Ca2Y2HfSi3O13 (space group P-1) by r²SCAN+rVV10 → bulk modulus K 143 GPa
calcium copper nickel oxide (Ca7Cu8NiO16) (space group No. 25) by r²SCAN+U → crystallographic density Dx 4.93 g cm⁻³, energy above the lowest-energy combination of other phases 52 meV atom⁻¹
Si3TeO9 (space group No. 176) by r2SCAN meta-GGA → net magnetization 0.0 μ_B/atom
barium palladium arsenide (BaPdAs) (space group No. 194), (10-13) surface plane by r2SCAN meta-GGA → work function 3.0 eV
niobium arsenide (NbAs) (space group No. 109) by r²SCAN+rVV10 → formation energy -0.8 eV per atom
In4HfSe2S6 (space group No. 160) by r²SCAN+rVV10 → modulus of elasticity in shear 23 GPa, modulus of elasticity 60 GPa
cesium copper antimonide (Cs3Cu8Sb4) (space group No. 12) by vdW-DF3-opt2 → mean atomic volume 26 Å³ per atom
spinel CdAl2O4 (space group Fd-3m) by HSE06 hybrid DFT → electron Fermi-surface complexity factor calculated with the HSE06 hybrid functional 1, HSE06 conduction-band effective mass in the light-mass direction 0.35 m0, me* (HSE06, heaviest direction) 0.35 m0, assured Fermi surface complexity factor for electrons from HSE06 1, assured electron density-of-states effective mass (HSE06) 0.34 m0, min[E_CB2(k) − E_CB1(k)] for k near the CBM (HSE06, up to 5 eV) 4.09 eV
yttrium gallium titanium oxide (Y11Ga20TiO48) (space group No. 22) by DFT (PBEsol) (remark: the magnetic order is undecided) → largest atomic magnetic moment 0.73 Bohr magnetons, spontaneous magnetization 0.01 T, FM stabilisation energy against the most favourable competing order 0.0 meV per magnetic atom
CaNi5 (space group F-43m) by r2SCAN meta-GGA → mean atomic volume 13 Å³ per atom
(011)-oriented PdIn14Ge6S28 surface (space group No. 2) by r2SCAN meta-GGA → surface energy γ 0.3 J/m2
MgGeS2 (space group R-3m) by r2SCAN meta-GGA → mean atomic volume 19 Å³ per atom